Rh-Pt-Bi compound RhPt2Bi4 in C2/m, #12 / vdW-DF2 / density of states within about 0.2 eV of the Fermi level 0.513 states/eV per atom
SrGaN in P4/nmm, (100) surface, 13.2 Å film / r²SCAN / density of states within about 0.2 eV of the Fermi level 0.140 states/eV per atom
V5MoMn4 in P4/mmm / AM05 / density of states within about 0.2 eV of the Fermi level 0.601 states/eV per atom
iridium germanide (IrGe4) in Ccce, #68, (001) surface, 5.7 Å film / PBEsol / density of states within about 0.2 eV of the Fermi level 0.511 states/eV per atom
calcium zinc silicide (Ca3Zn2Si4) in C2/m, #12, (010) surface, 4.1 Å film / r2SCAN+rVV10 / density of states within about 0.2 eV of the Fermi level 0.645 states/eV per atom
Fe-Co-Ni compound FeCo4Ni4 in I4/mmm, #139 / r²SCAN / density of states within about 0.2 eV of the Fermi level 0.966 states/eV per atom / spin polarisation near the Fermi level -72.02 % / largest spin moment on one atom 2.997 μB
LaPdIn2 in Cmcm, (001) surface, 18.7 Å film / r²SCAN / density of states within about 0.2 eV of the Fermi level 0.556 states/eV per atom
Y-Sc-Cu compound YScCu in I4mm, #107, (110) surface, 7.0 Å film / r²SCAN / density of states within about 0.2 eV of the Fermi level 1.429 states/eV per atom
SrPd2Bi in Pna21, (010) surface, 9.7 Å film / WC / density of states within about 0.2 eV of the Fermi level 0.520 states/eV per atom
Nb-Ru-Al compound Nb2RuAl3 in P6_3/mmc, #194, (10-10) surface, 13.4 Å film / MGGAC / density of states within about 0.2 eV of the Fermi level 0.607 states/eV per atom
Mg-Ag-Al compound Mg6AgAl in I4/mmm, #139, (100) surface, 4.5 Å film / PBEsol (remark: doubtful) / density of states within about 0.2 eV of the Fermi level 0.538 states/eV per atom
yttrium scandium antimonide (YScSb) in P4/nmm, #129, (100) surface, 8.6 Å film / r²SCAN / density of states within about 0.2 eV of the Fermi level 1.136 states/eV per atom
Ba-Ag-Sn compound Ba3Ag2Sn2 in C2/m, #12 / HSE06 / density of states within about 0.2 eV of the Fermi level 0.486 states/eV per atom
Mg-Ti-Ir compound Mg5TiIr6, slab model of the (001) surface, about 13 Å thick ({110} on the underlying cubic axes), with Zn for the outermost Mg / SOGGA / density of states within about 0.2 eV of the Fermi level 0.499 states/eV per atom
Hf2Ni2Ga, (101) film, about 12 Å thick (on the ordered crystal's own axes) / r²SCAN / density of states within about 0.2 eV of the Fermi level 0.693 states/eV per atom
zirconium niobium carbide (Zr2Nb2C3) in R-3m, #166 / r²SCAN / density of states within about 0.2 eV of the Fermi level 0.480 states/eV per atom
strontium lanthanum copper arsenide (SrLaCu2As2) in P-3m1, #164, (11-20) surface, 6.2 Å film / SG4 / density of states within about 0.2 eV of the Fermi level 0.491 states/eV per atom
Ta4Mo3 in R-3m, (0001) surface, 6.5 Å film / optB88-vdW (remark: doubtful) / density of states within about 0.2 eV of the Fermi level 1.287 states/eV per atom
BaMg2AuSi in I4mm, (100) surface, 9.1 Å film / PBEsol / density of states within about 0.2 eV of the Fermi level 0.491 states/eV per atom
Hf-In compound Hf5In3 in P4/mmm, #123, (110) surface, 6.5 Å film / HSE06 / density of states within about 0.2 eV of the Fermi level 0.828 states/eV per atom
Pd8Te in I4/mmm, (110) surface, 11.7 Å film / HSE06 / density of states within about 0.2 eV of the Fermi level 0.702 states/eV per atom
niobium titanium carbide (Nb2TiC3) in C2/m, #12, (010) surface, 4.7 Å film / PBEsol / density of states within about 0.2 eV of the Fermi level 0.556 states/eV per atom
V-Cr compound V8Cr in I4/mmm, #139, (100) surface, 8.8 Å film / LDA / density of states within about 0.2 eV of the Fermi level 1.262 states/eV per atom
magnesium lanthanum palladium silicide (MgLaPdSi2) in I-4m2, #119, (100) surface, 12.5 Å film / PBEsol (remark: doubtful) / density of states within about 0.2 eV of the Fermi level 0.358 states/eV per atom